DFT results

- elpasolite Cs₂NaScCl₆, under biaxial strain of -2% in the (001) plane: rSCAN average volume per atom 27.8 A^3/atom
- CoNi2In3 (space group P-3m1): HSE06 hybrid DFT electronic density of states near the Fermi level (within about 0.2 eV) 0.233 states/eV per atom, near-E_F spin polarization -9.62 %, highest spin moment of any atom 1.834 Bohr magnetons
- Sr₂MgCl₆ (space group C2/m, no. 12): GLLB-SC calculated lowest direct bandgap 8.020 eV
- Ir₂Pt (space group P-3m1, no. 164): WC electronic density of states near the Fermi level (within about 0.2 eV) 1.135 states/eV per atom, Fermi-surface average of v_F 4.879 10⁵ m/s
- Au₂GeSe₃ (space group Cc, no. 9): r2SCAN+D3(BJ) (remark: doubtful: it includes the strain energy of another functional's geometry) heat of formation -0.10 eV per atom
- gahnite (ZnAl₂O₄), uniaxial strain ε = -0.5% along [110]: HSE06 hybrid DFT calculated energy gap 5.95 eV
- TaSnSe₄ (space group P-3m1, no. 164): rev-vdW-DF2 calculated energy gap 0.00 eV
- ordered Mg₀.₅Hg₀.₅SiAs₂ (space group C2, no. 5): HSE06 hybrid DFT calculated energy gap 1.52 eV